{"formula": "acetic acid adsorbed on amorphous SiO2 with 4.1 F per nm²", "case": "coverage 0.69 per nm², intact", "xc": "r²SCAN+rVV10", "remark": "one small patch, and a learned potential made the glass; the surface is metastable, as it has a lower form", "shortest hydrogen bond (O-H···O, from the adsorbate's H to the acceptor) [Å]": 2.02, "largest change in C-O bond length on adsorption [Å]": -0.014, "largest change in O-H bond length on adsorption [Å]": 0.007, "largest change in C-C bond length on adsorption [Å]": -0.005}